Computed values

Within SCAN, LiHfRhSi (F-43m) (remark: doubtful) is found to have a directionally averaged hole effective mass (harmonic mean) of 0.851 m_0.
cesium sodium iron chloride double perovskite (under +1.5% shear between [001] and [110]) was studied in hybrid DFT (HSE06), where its average distance from each atom to its closest neighbor equals 2.698 angstrom, its shortest Cs nearest-neighbour distance equals 3.675 angstrom and its maximum first-shell Cs–neighbour separation r_max equals 3.727 angstrom.
Within hybrid DFT (HSE06), Mg2Cd3S5 (R3m) ((0001)-plane biaxial strain: +1.5%) is found to have a calculated energy band gap of 2.68 eV.
K2Li4LaAcAs4 (C2/m) ((001)-plane biaxial strain: +0.5%) was studied in DFT (r2SCAN), where its static dielectric constant κ equals 18.4.
Within DFT (PBEsol), Ni4ZnAl3 (P4/mmm) (remark: without LO-TO splitting) is found to have a maximum zone-center phonon frequency (no LO-TO splitting) of 359 cm-1.
Sc2B (P-3m1) was studied in DFT (LDA), where its minimum optical phonon frequency ω_min at the Γ point (imaginary modes negative) equals 186.8 cm-1.
Within DFT (r2SCAN), Ga2AlNP2 (I-4m2) (uniaxial strain ∥ [001]: -3%) is found to have a calculated energy band gap of 1.32 eV.
Within RPA@r²SCAN, W2IrCo (I4/mmm) is found to have an E_f of -0.08 eV per atom.